Ba4OS3 [Pmm2] | r2SCAN with spin–orbit coupling | SOC-corrected r2SCAN band gap: 2.47 eV
Rb2C6O4Br2·2H2O [P21/c] | r2SCAN with spin–orbit coupling | SOC-corrected r2SCAN band gap: 1.55 eV
C18H16BrNO4 [P2_1] | r2SCAN with spin–orbit coupling | SOC-corrected r2SCAN band gap: 3.72 eV
LaAsS [Pnma] | r2SCAN with spin–orbit coupling | SOC-corrected r2SCAN band gap: 0.46 eV
RbPaSnS4 [Imma] | r2SCAN with spin–orbit coupling | SOC-corrected r2SCAN band gap: 0.66 eV
C13H20Cl2N2Ru [Cc] | r2SCAN with spin–orbit coupling | SOC-corrected r2SCAN band gap: 2.64 eV
Tl3Ba2PaS6 [C2/m] | r2SCAN with spin–orbit coupling | SOC-corrected r2SCAN band gap: 1.79 eV
Bi2(SO4)3 [C2/c] | r2SCAN with spin–orbit coupling | SOC-corrected r2SCAN band gap: 3.91 eV